ωB97M-V/C-PCM//B3LYP-D4 run on the aqueous cleavage of the Ge-Si bond of GeH2(SiH3)-SiH3 (a cluster model of SiGe) by water, 3 further explicit waters, in pure water, direct path with no adduct (remark: this method missed its lab check; the change with temperature is unreliable; ωB97M-V's barriers for Ge and SiGe are far above those from measured etch rates) finished: log₁₀(k_TST/s⁻¹) per bond (pure H₂O, 80 °C) = -18.5, log₁₀(k_TST/s⁻¹) per bond (pure H₂O, 160 °C) = -13.9
r2SCAN-D4/SMD//B3LYP-D4 run on the aqueous cleavage of the Si-O bond of Si(OH)3-OAl(OH)2(H2O) (a cluster model of a silicate of Al) by OH⁻, 3 further explicit waters, etchant at 1 mol/L, associative path (remark: this method missed its lab check; the change with temperature is unreliable; the metal has fewer neighbors than in many solids, so may react far more easily than its film; the metal may hold too few waters; forms with a further bridge, which can be much lower, were left out) finished: log10 of the reaction rate per bond in 1/s from the Eyring equation at 80 °C with 1 M etchant = -3.3